Task: estimate the RPBE//r2SCAN+rVV10 result for the etch step (*Si)(*SiH)2SiH + HF(g) + HF(g) → (*Si)(*SiH)2SiF + HF(g) + H2(g) (HF replacing H, with a second HF as the proton's relay) on Si(110) with a single hydrogen atom chemisorbed on each first-layer silicon atom (periodic slab with a lateral area of 1.25 nm²) (remark: r2SCAN+rVV10 missed its lab check on barriers).
Answer: forward barrier from the adsorbed state 1.41 eV, TS energy relative to isolated reactants 1.26 eV and reverse barrier from the adsorbed products 2.19 eV

Task: estimate the HSE06-D3(BJ)//r2SCAN+rVV10 with a CCSD(T) cluster correction result for the etch step (*O)2SiF2 + HF(g) + HF(g) → (*O)SiF3 + *OH + HF(g) (HF breaking the Si-O back bond, with a second HF as the proton's relay; once the site has reacted with 1 HF) on amorphous SiO2 surface with 1.4 free OH/nm² (fourfold-coordinated Si, initially 1.58/1.58 Å from its F neighbors and 1.59/1.60 Å from its O neighbors, 1.60 Å bond dissociates, 1.45 nm² simulation cell) (remark: r2SCAN+rVV10 missed its lab check on barriers; a lower adsorbed state, with the proton already passed, may exist; one patch of a glass that a learned potential made; one site of one small amorphous model; the surface is metastable, as it has a lower form).
Answer: forward barrier from the adsorbed state 0.89 eV

Task: estimate the rev-vdW-DF2//r2SCAN+rVV10 result for the reaction Mo(NtBu)2(NMe2)2 → Mo(NtBu)2(NMe2)* + NMe2* (Mo(NtBu)2(NMe2)2 = bis(tert-butylimido)bis(dimethylamido)molybdenum) at a full inhibitor layer of 3-hexyne (bound by hexyne → C6H9* + ½ H2; 3.4 per nm²) on bare W(110) surface (lateral cell area: 1.48 nm²) (remark: not checked against measurements; a higher saddle may lie on the way; its electronic state is in doubt).
Answer: activation energy Ea referenced to the adsorbed state 4.12 eV

Q: What does r2SCAN+rVV10 give for the etch step (*N)2(*NH)SiCl + HF(g) + NH3(g) → (*N)2(*NH)SiF + HCl(g) + NH3(g) (HF replacing Cl, with NH3 as the proton's relay) on β-Si3N4(0001) with 6.0 Cl and 6.0 NH per nm² (1.50 nm² cell) (remark: this method missed its lab check on barriers; a higher saddle may lie on the way; the saddle covers only a later part of the step)?
A: The forward barrier from the adsorbed state is 0.94 eV, the TS energy relative to isolated reactants is -0.11 eV and the largest forward energy span between any two states of the reaction profile, including desorption is 1.02 eV.

Task: estimate the optB88-vdW//r2SCAN+rVV10 result for the reaction O-H* + Ru(tmm)(CO)3 → O-Ru(CO)3(tmm·H)* (Ru(tmm)(CO)3 = tricarbonyl(trimethylenemethane)ruthenium) on native cobalt oxide, modelled as wurtzite CoO(0001) with 5.7 bridging OH/nm² (lateral cell area: 1.40 nm²) (remark: r2SCAN+rVV10 missed its lab check on barriers; the saddle may be that of another motion; this method nearly closes the oxide's gap).
Answer: activation energy Ea referenced to the adsorbed state 0.82 eV and ETS relative to the separated reactants 0.16 eV

Task: estimate the r2SCAN+rVV10 result for the reaction H* + H* → H2(g) (recombinative desorption) at the two atoms of one dimer (Ge-H and Ge-H) on otherwise clean Si0.75Ge0.25(001)-2×1, strained to the lattice of Si (−1.0%) (2.36 nm² cell) (remark: this method missed its lab check on barriers; a higher saddle may lie on the way; one random arrangement of the alloy; other bonds change too; the surface rearranged as it relaxed).
Answer: activation energy Ea 2.00 eV and reverse barrier from the adsorbed products 0.80 eV

Q: What does r2SCAN+rVV10 give for the reaction GeH4(g) → GeH3* + H* (dissociative adsorption) at the two atoms of one dimer (bare Ge and bare Ge) on otherwise Cl-terminated Ge(001)-(2×1) (2.56 nm² slab cell) (remark: this method missed its lab check on barriers)?
A: The Ea (relative to the adsorbed state) is 1.00 eV and the ETS relative to separated reactants is 0.35 eV.

Task: estimate the optB88-vdW//r2SCAN+rVV10 result for the reaction APTES → Si(OEt)2(C3H8N)* + OEt* (with further changes of bonds; APTES = (3-aminopropyl)triethoxysilane) on amorphous HfO2 with 6.7 OH per nm² (1.19 nm² cell) (remark: r2SCAN+rVV10 missed its lab check on barriers; a lower path may exist; one patch of a glass that a learned potential made).
Answer: activation energy Ea referenced to the adsorbed state 0.87 eV and ETS relative to the separated reactants -1.29 eV

Task: estimate the r2SCAN+rVV10 result for the reaction SnCl4(g) → SnCl3* + Cl* (dissociative adsorption) at the two atoms of one dimer (bare Ge and bare Ge) on otherwise H-terminated Si(001)-(2×1) (2.36 nm² slab cell) (remark: this method missed its lab check on barriers; no saddle was found).
Answer: activation barrier from the start of the path 0.00 eV

Task: estimate the RPBE//r2SCAN+rVV10 result for the reaction H2S(g) → SH* + H* (dissociative adsorption; SH goes to the Ga atom and H to the As atom) at a threefold atom at the trench's edge and the dimer atom that it bears (bare Ga and bare As) on clean β2(2×4) reconstruction of GaAs(001) (2.55 nm² slab cell) (remark: r2SCAN+rVV10 missed its lab check on barriers).
Answer: Ea (relative to the adsorbed state) 0.66 eV, ETS relative to separated reactants 0.47 eV and activation energy for the back reaction 0.90 eV

Q: What does RPBE//r2SCAN+rVV10 give for the reaction SiH2Cl2(g) + H* → SiH2Cl* + HCl(g) (exchange with a surface group; the two bonds swap partners) at a surface C atom at a step's edge on 4H-SiC(0001) with bilayer steps and an adsorbed H layer (2.62 nm² slab cell) (remark: not checked against measurements)?
A: The Ea (relative to the adsorbed state) is 3.32 eV, the ETS relative to separated reactants is 3.49 eV, the reverse barrier from the adsorbed products is 1.71 eV and the maximum uphill energy along the full pathway through desorption, from any state to any later one is 3.49 eV.

Task: estimate the rev-vdW-DF2//r2SCAN+rVV10 result for the reaction SiCl4 → SiCl3* + Cl* (dissociative adsorption) on Mo(110) clean surface (1.12 nm² slab cell) (remark: r2SCAN+rVV10 missed its lab check on barriers).
Answer: Ea (relative to the adsorbed state) 0.05 eV, ETS relative to separated reactants -0.60 eV and overall barrier height, largest energy difference between any state and a later, higher one 0.05 eV

Task: estimate the rev-vdW-DF2//r2SCAN+rVV10 result for the reaction [C5H7O2]* + WCl5 → Cl* + [C5H7O2]WCl4* at a full inhibitor layer of acetylacetone (enol) (bound by Hacac → C5H7O2* + ½ H2; 3.4 per nm²) on clean TiN (100) facet (lateral cell area: 1.78 nm²) (remark: not checked against measurements; the adsorbed precursor is ionized, so this holds only at about one per cell).
Answer: activation energy Ea referenced to the adsorbed state 2.24 eV

Task: estimate the optB88-vdW//r2SCAN+rVV10 result for the reaction HfCp(OMe)3 → Hf(OMe)3* + C5H5* (HfCp(OMe)3 = (cyclopentadienyl)trimethoxohafnium) on bare Cu(111) surface (lateral cell area: 0.88 nm²) (remark: r2SCAN+rVV10 missed its lab check on barriers; crowded by its periodic images).
Answer: activation energy Ea referenced to the adsorbed state 0.84 eV and ETS relative to the separated reactants -0.21 eV

Q: What does rev-vdW-DF2//r2SCAN+rVV10 give for the reaction O-H* + Hf(OtBu)4 → O-Hf(OtBu)3* + tBuOH (Hf(OtBu)4 = tetrakis(tert-butoxo)hafnium) on hydroxylated m-ZrO2(-111) with 4.5 × 10¹⁴ bridging OH/cm² (lateral cell area: 1.33 nm²) (remark: r2SCAN+rVV10 missed its lab check on barriers; includes a rearrangement of the surface)?
A: The activation energy Ea referenced to the adsorbed state is 0.38 eV.

Q: What does HSE06-D3(BJ)//r2SCAN+rVV10 give for the reaction O-H* + HfCpCl3 → O-HfCl3* + CpH (HfCpCl3 = trichloro(cyclopentadienyl)hafnium) on amorphous Ta2O5 surface with an OH density of 4.7 nm⁻² (lateral cell area: 1.27 nm²) (remark: r2SCAN+rVV10 missed its lab check on barriers; includes a surface proton's move; one patch of a glass that a learned potential made; other bonds change too; the slab has a lower form)?
A: The activation energy Ea referenced to the adsorbed state is 1.44 eV.

Task: estimate the rev-vdW-DF2//r2SCAN+rVV10 result for the reaction H2O(g) + H* → OH* + H2(g) (exchange with a surface group; the molecule's H atom bonds to the surface group's H atom, and the rest of the molecule stays on the surface) at a surface Ga atom on otherwise clean GaN(11-20) (periodic cell with a 1.14 nm² cross section) (remark: not checked against measurements; the barrier may be largely the molecule's release from another site).
Answer: forward barrier from the adsorbed state 1.76 eV, TS energy relative to isolated reactants 0.14 eV and reverse barrier from the adsorbed products 0.80 eV

Q: What does rev-vdW-DF2 on r2SCAN+rVV10 geometries give for the reaction Si-H + NH3 → Si-NH2 + H2 of one molecule with one Si-H bond in amorphous hydrogenated silicon nitride (SiN:H) with 20 atomic percent hydrogen (simulation cell Si44N62H26) (one representative site, reacting bond 1.48 Å, attacked Si coordinated by H (1.48 Å) and 3 N (1.73, 1.74, 1.81 Å), leaving H by 1 Si) (remark: barely checked against measurements; the glass is a bond-switching model; probably about 0.2 eV too low, to judge by coupled cluster on molecules)?
A: The Ea (from the molecule's lowest state next to the bond) is 1.86 eV.

Q: What does optB88-vdW//r2SCAN+rVV10 give for the reaction O-H* + MoO2Br2 → O-MoO2Br* + HBr on amorphous WO3 with 4.1 OH/nm² (model of the native oxide on W) (lateral cell area: 1.46 nm²) (remark: r2SCAN+rVV10 missed its lab check on barriers; one patch of a glass that a learned potential made)?
A: The activation energy Ea referenced to the adsorbed state is 0.73 eV and the ETS relative to the separated reactants is -0.10 eV.

Task: estimate the HSE06-D3(BJ)//r2SCAN+rVV10 result for the reaction C5H13O3Si* + H* → C5H14O3Si at a full inhibitor layer of trimethoxy(propyl)silane (bound by Si(nPr)(OMe)3 + H* → SiC5H13O2* + CH4O; 2.0 per nm²) on amorphous TiO2 surface with an OH density of 4.1 nm⁻² (lateral cell area: 1.46 nm²) (remark: r2SCAN+rVV10 missed its lab check on layers' densities and losses; one patch of a glass that a learned potential made).
Answer: reaction barrier 0.91 eV, energy of reaction to the adsorbed products 0.87 eV, ΔE_rxn to the separated products 2.73 eV and ΔE_des (gaseous product) 1.86 eV

Task: estimate the r2SCAN on r2SCAN+rVV10 geometries result for the reaction Si-O + NH3 → Si-NH2 + H-O of one molecule with one Si-O bond in porous OSG low-k dielectric (SiCOH) with Si:CH3 = 3:2 (represented by Si27C18O45H54) (at the bond giving the lowest saddle point located) (remark: barely checked against measurements; the glass is a bond-switching model; probably about 0.2 eV too low, to judge by coupled cluster on molecules).
Answer: Ea (from the molecule's lowest state next to the bond) 1.07 eV

Q: What does rev-vdW-DF2//r2SCAN+rVV10 give for the reaction O-H* + Mo(PhEt)2 → O-Mo(PhEt)(PhEt·H)* (Mo(PhEt)2 = bis(ethylbenzene)molybdenum) at a full inhibitor layer of bis(dimethylamino)dimethylsilane (bound by SiMe2(NMe2)2 + H* → SiC4H12N* + C2H7N; 1.8 per nm²) on amorphous Al2O3 with 7.2 OH per nm² (1.11 nm² cell) (remark: not checked against measurements; a spectator ligand has slipped on or left its metal; an unconfirmed saddle; crowded by its periodic images; one patch of a glass that a learned potential made; the slab has a lower form)?
A: The activation energy Ea referenced to the adsorbed state is 3.25 eV.

Q: What does ωB97M-V//r2SCAN+rVV10 give for the reaction O-H* + GaMe3 → O-GaMe2* + CH4 (first ligand exchange) on hexagonal wurtzite ZnO(0001) surface hydroxylated with 5.6 bridge-bonded OH per nm² (1.08 nm² slab cell) (remark: r2SCAN+rVV10 missed its lab check on barriers; a more strongly bound state lies off this path; the polar slab has an unscreened field)?
A: The Ea (relative to the adsorbed state) is 1.39 eV.

Q: What does PBE0-D3(BJ) on r2SCAN+rVV10 geometries give for the reaction P=O + NH3 → P(NH2)-OH of one molecule with one P=O bond in borophosphosilicate glass with three B and two P to 14 Si (modelled as Si28B6P4O75) (at one 1.45 Å bond picked as typical, with the attacked P bonded to O at 1.45, O at 1.57, O at 1.57 and O at 1.60 Å, and the double bond's O to 1 P) (remark: barely checked against measurements; the glass is a bond-switching model; other bonds change too; probably about 0.2 eV too low, to judge by coupled cluster on molecules; includes the molecule's move from another atom, where it may react more easily)?
A: The Ea (from the molecule's lowest state next to the bond) is 1.20 eV.